DFT results

Within PBEsol, neutral antisite Ni on the Si sublattice (Ni_{Si}) (next to 4 Ni) in CoNi₃Si₈ (Pmmm) (vs. pure elements, 24 atoms/cell) is found to have a formation energy of 0.1 eV. A neutral vacancy on the Na sublattice (V_{Na}) in cubic Laves phase Au₂Na (sodium-rich, 24 atoms/cell) was studied in PET-OMAD-S (machine-learned potential), where its formation energy equals 1.3 eV. A neutral W-on-Mo antisite in WMoB (P3m1) (27-atom cell, from the pure elements) was studied in PBEsol, where its formation energy equals 0.0 eV. A neutral As vacancy (site 1 of 3) in Al5P2As3 (Cm) (30-atom cell, from the pure elements) was studied in PBE (remark: doubtful: it includes the strain energy of another functional's geometry), where its formation energy equals 3.8 eV. Neutral antisite Al on the Ru sublattice (Al_{Ru}) in RuAl₂ (I4/mmm) (ruthenium-rich, 27 atoms/cell) was studied in PET-OMat-S (machine-learned potential), where its formation energy equals 3.9 eV. Within PET-OMat-S (machine-learned potential), a neutral H interstitial in TiTaAl4 (Amm2) (36-atom cell, from the pure elements) is found to have a formation energy of 0.4 eV. A neutral H interstitial (Hᵢ) in hcp magnesium metal (P6₃/mmc) (vs. pure elements, 36 atoms/cell) was studied in PBE, where its formation energy equals 0.1 eV. A neutral vacancy on the W sublattice (V_{W}) in a sheet of WSSe (vs. pure elements, 36 atoms/cell) was studied in rev-vdW-DF2 (remark: doubtful: it includes the strain energy of another functional's geometry), where its formation energy equals 5.7 eV. A neutral O self-interstitial (Oᵢ) in KBa₃Ru₂O₉ (P6₃/mmc) (vs. pure elements, 30 atoms/cell) was studied in LDA (remark: doubtful: it includes the strain energy of another functional's geometry), where its formation energy equals -0.6 eV. A neutral vacancy on the Si sublattice (V_{Si}) in CSi₂O₆ (C2) (vs. pure elements, 36 atoms/cell) was studied in MACE-MPA-0+D3(BJ) (machine-learned potential), where its formation energy equals 14.4 eV. Within r²SCAN, a neutral O vacancy (next to 1 Ti and 1 Zr) in Pb2ZrTiO6 (Pmm2) (30-atom cell, from the pure elements) (remark: doubtful: it includes the strain energy of another functional's geometry) is found to have a formation energy of 5.5 eV. Within r²SCAN, a neutral vacancy on the Se sublattice (V_{Se}) (site 1 of 2) in ordered ZnS₀.₅Se₀.₅ (R3m) (vs. pure elements, 32 atoms/cell) is found to have a formation energy of 3.8 eV. Within PET-OMat-S (machine-learned potential), a neutral vacancy on the Ga sublattice (V_{Ga}) in YScGaN₃ (P3m1) (referenced to the elemental phases, 24 atoms per supercell, biaxial ε∥ = -3% in (0001)) is found to have a formation energy of 5.6 eV. Neutral antisite Cr on the Cd sublattice (Cr_{Cd}) in spinel cadmium chromium sulfide (vs. pure elements, 28 atoms/cell) was studied in PBE, where its formation energy equals 0.8 eV. A neutral O interstitial (Oᵢ) in anti-rutile dititanium nitride (titanium-rich, 24 atoms/cell) was studied in PBEsol, where its formation energy equals -3.7 eV. Neutral antisite Zr on the Ge sublattice (Zr_{Ge}) (site 2 of 2) in ordered Hf₀.₅Zr₀.₅GeO₄ (I4̄) (vs. pure elements, 24 atoms/cell) was studied in MACE-MPA-0 (machine-learned potential), where its formation energy equals -4.3 eV. A neutral H interstitial (Hᵢ) in ordered Al₀.₇₅Ga₀.₂₅N (Pm3̄m) (vs. pure elements, 32 atoms/cell) was studied in SevenNet-l3i5 (machine-learned potential), where its formation energy equals 2.2 eV. Within LDA, neutral antisite Ag on the Cu sublattice (Ag_{Cu}) (next to 2 Ag, 7 Al and 3 Cu) in AgCu₄Al₅ (Cm) (vs. pure elements, 30 atoms/cell) (remark: doubtful: it includes the strain energy of another functional's geometry) is found to have a formation energy of 0.3 eV. A neutral vacancy on the Bi sublattice (V_{Bi}) in rhombohedral BFO (R3c) (vs. pure elements, 40 atoms/cell) was studied in r2SCAN+rVV10 (remark: doubtful: it includes the strain energy of another functional's geometry), where its formation energy equals 4.6 eV. Neutral antisite Au on the Na sublattice (Au_{Na}) (next to 4 Na and 4 Sn) in Na₂AuSn (F4̄3m) (vs. pure elements, 32 atoms/cell) was studied in SevenNet-0 (machine-learned potential), where its formation energy equals -0.3 eV. A neutral S self-interstitial (Sᵢ) in Sb₂SSeI₂ (Pmn2₁) (vs. pure elements, 24 atoms/cell) was studied in PBE+D3(BJ), where its formation energy equals 1.1 eV. A neutral vacancy on the Pd sublattice (V_{Pd}) in PdTeSe (P3m1) (vs. pure elements, 27 atoms/cell) was studied in WC (remark: doubtful: it includes the strain energy of another functional's geometry), where its formation energy equals 1.4 eV. A neutral vacancy on the Si sublattice (V_{Si}) in willemite-II silicon nitride (nitrogen-rich, 28 atoms/cell) was studied in MACE-MPA-0+D3(BJ) (machine-learned potential), where its formation energy equals 8.6 eV. Within PBE+D3(BJ), a neutral vacancy on the Te sublattice (V_{Te}) (site 2 of 3) in ordered AsSbSe₁.₅Te₁.₅ (Cm) (vs. pure elements, 30 atoms/cell) is found to have a formation energy of 1.4 eV.